With r²SCAN, we obtain for Tl2Sc6Sb3Te6 (P63/mcm) a net magnetization of 0.00 μ_B/atom.
With r²SCAN, we obtain for Sr$_{24}$Si$_{7}$O$_{36}$(SeO$_{4}$) (P2, No. 3) an enthalpy of formation of -3.09 eV per atom.
Calculations on Mn$_{5}$GeSi$_{2}$ (Cmcm, No. 63) with r²SCAN yield a modulus of elasticity in shear of 81 GPa and an E of 204 GPa.
Calculations on the (110) facet of ScSiSb (P4/nmm, No. 129) with r²SCAN yield an E$_{surf}$ of 0.80 J m⁻².
Calculations on interstitial hydrogen in Tl$_{2}$Pd$_{3}$Se$_{4}$ (Fmmm, No. 69) with r²SCAN+rVV10, against HSE06's band edges yield a defect formation energy of interstitial hydrogen in the +1 charge state for E$_{F}$ at the top of the valence band of 0.90 eV.
With HSE06+D3, we obtain for UOF4 (Cmc21) a calculated band gap E$_{g}$ of 4.40 eV.
With r²SCAN, we obtain for YAuO2 (R-3m) a modulus of elasticity in shear of 28 GPa and an E of 79 GPa.
Calculations on the (111) facet of MgZrNi$_{4}$ (F$\bar{4}$3m, No. 216) (NM calculation) with r²SCAN yield an E$_{surf}$ of 2.06 J m⁻².